According to r2SCAN, In5NAs3Sb in Cm has a mean distance from In to its nearest neighbour of 2.393 Å. At the HISS level, a neutral Se vacancy (site 5 of 5) in Cd8S2Se5Te in Cm (32-atom cell) shows a calculated widest gap near the Fermi level of 1.828 eV and a calculated gap between filled and empty levels of 1.828 eV. According to PBEsol+DMFT, a (0 1 0)-oriented surface of chromium gallium antimonide (CrGa2Sb2) in Ibam (film thickness 11.7 Å) has a largest lasting moment of a d shell in the paramagnet of 2.236 μB and a largest instantaneous moment of a d shell of 2.805 μB. According to LDA, the Al2BAs3(0 1 0) surface in Imm2 (film thickness 17.1 Å) has a calculated smallest direct gap of 0.844 eV.